G0W0@ωB97X-D3(BJ)//ωB97X-D3(BJ) predicts that gaseous 4-CF3C6H4NH2 (name: 4-(trifluoromethyl)aniline) (remark: not checked against measurements) has an IE of occupied level 25, numbered from the top with degenerate levels merged of 29.0 eV, an IE of occupied level 26, numbered from the top with degenerate levels merged of 37.6 eV and an IE of occupied level 27, numbered from the top with degenerate levels merged of 40.3 eV. G0W0@ωB97X-D3(BJ)//ωB97X-D3(BJ) gives gaseous NiCl2(AsH3) (name: (arsine)dichloronickel) (remark: not checked against measurements) an IE of occupied level 25, numbered from the top with degenerate levels merged of 22.4 eV and an IE of occupied level 26, numbered from the top with degenerate levels merged of 24.0 eV. G0W0@ωB97X-D3(BJ)//ωB97X-D3(BJ) gives gaseous Rh(hfac)(CO)2 (name: dicarbonyl(hexafluoroacetylacetonato)rhodium) (remark: not checked against measurements) an IE of occupied level 25, numbered from the top with degenerate levels merged of 20.6 eV, an IE of occupied level 26, numbered from the top with degenerate levels merged of 21.2 eV, an IE of occupied level 27, numbered from the top with degenerate levels merged of 22.3 eV, an IE of occupied level 28, numbered from the top with degenerate levels merged of 24.0 eV, an IE of occupied level 29, numbered from the top with degenerate levels merged of 24.8 eV and an IE of occupied level 30, numbered from the top with degenerate levels merged of 25.8 eV.